Computed values

ErCu2Ge2 (I4/mmm, no. 139) by DFT-r2SCAN → first moment of the normalized erbium partial phonon density of states 92 cm^-1, first moment of the normalized copper partial phonon density of states 148 cm^-1, first moment of the normalized germanium partial phonon density of states 184 cm^-1
TbH2Br (R-3m, no. 166) by r2SCAN+rVV10 → first moment of the normalized terbium partial phonon density of states 125 cm^-1, first moment of the normalized hydrogen partial phonon density of states 1012 cm^-1, first moment of the normalized bromine partial phonon density of states 126 cm^-1
Ba3Zr2MoO9 (C2/m, no. 12) by r2SCAN+U → first moment of the normalized barium partial phonon density of states 100 cm^-1, first moment of the normalized zirconium partial phonon density of states 234 cm^-1, first moment of the normalized molybdenum partial phonon density of states 247 cm^-1, first moment of the normalized oxygen partial phonon density of states 371 cm^-1
Sr2Cr3O8 (P-1, no. 2) by r2SCAN+U → first moment of the normalized strontium partial phonon density of states 147 cm^-1, first moment of the normalized chromium partial phonon density of states 323 cm^-1, first moment of the normalized oxygen partial phonon density of states 439 cm^-1
CrVO4-type titanium(III) phosphate (Cmcm, no. 63) by r2SCAN+U → first moment of the normalized titanium partial phonon density of states 281 cm^-1, first moment of the normalized phosphorus partial phonon density of states 644 cm^-1, first moment of the normalized oxygen partial phonon density of states 527 cm^-1
ZrS2 (R-3m) by r2SCAN+rVV10 → first moment of the normalized zirconium partial phonon density of states 153 cm^-1, first moment of the normalized sulfur partial phonon density of states 252 cm^-1
Ba2NdRuO6 (C2/m) by DFT-r2SCAN → first moment of the normalized barium partial phonon density of states 89 cm^-1, first moment of the normalized neodymium partial phonon density of states 155 cm^-1, first moment of the normalized ruthenium partial phonon density of states 266 cm^-1, first moment of the normalized oxygen partial phonon density of states 364 cm^-1
ZnMn2S4 (Fd-3m, no. 227) by DFT-r2SCAN → first moment of the normalized zinc partial phonon density of states 141 cm^-1, first moment of the normalized manganese partial phonon density of states 184 cm^-1, first moment of the normalized sulfur partial phonon density of states 225 cm^-1
beta-HfMo2O8 (C2/c) by DFT-r2SCAN → first moment of the normalized hafnium partial phonon density of states 153 cm^-1, first moment of the normalized molybdenum partial phonon density of states 290 cm^-1, first moment of the normalized oxygen partial phonon density of states 463 cm^-1
β-LiAsSe2 by DFT-r2SCAN → first moment of the normalized lithium partial phonon density of states 200 cm^-1, first moment of the normalized arsenic partial phonon density of states 161 cm^-1, first moment of the normalized selenium partial phonon density of states 122 cm^-1
ZnNiTiO4 (Imma, no. 74) by r2SCAN+U → first moment of the normalized zinc partial phonon density of states 184 cm^-1, first moment of the normalized nickel partial phonon density of states 228 cm^-1, first moment of the normalized titanium partial phonon density of states 285 cm^-1, first moment of the normalized oxygen partial phonon density of states 452 cm^-1
AgRu(PO4)2 (C2/m, no. 12) by DFT-r2SCAN → centroid of the phonon DOS 464 cm^-1, Debye temperature θD from the average phonon frequency 890 K, largest phonon band gap 164 cm^-1, zero-point vibrational energy 86.3 meV per atom, constant-volume specific heat capacity at 298 K 0.503 J g⁻¹ K⁻¹
CuSn2As3 (Cc) by r2SCAN+rVV10 → first moment of the normalized copper partial phonon density of states 144 cm^-1, first moment of the normalized tin partial phonon density of states 130 cm^-1, first moment of the normalized arsenic partial phonon density of states 169 cm^-1
LiBa2GaS4 (P21/m) by r2SCAN+rVV10 → first moment of the normalized lithium partial phonon density of states 325 cm^-1, first moment of the normalized barium partial phonon density of states 85 cm^-1, first moment of the normalized gallium partial phonon density of states 185 cm^-1, first moment of the normalized sulfur partial phonon density of states 211 cm^-1
Ba2Cu(PO4)2 (C2/m, no. 12) by DFT-r2SCAN → first moment of the normalized barium partial phonon density of states 104 cm^-1, first moment of the normalized copper partial phonon density of states 214 cm^-1, first moment of the normalized phosphorus partial phonon density of states 633 cm^-1, first moment of the normalized oxygen partial phonon density of states 488 cm^-1
infinite-layer SrCuO2 by DFT-r2SCAN → centroid of the phonon DOS 264 cm^-1, Debye temperature θD from the average phonon frequency 507 K, largest phonon band gap 0 cm^-1, zero-point vibrational energy 49.2 meV per atom, constant-volume specific heat capacity at 298 K 0.468 J g⁻¹ K⁻¹